Computed values

* intermetallic CePa₃ (Pm3̄m): DFT (PBE) mean atomic volume 25.4 Å3/atom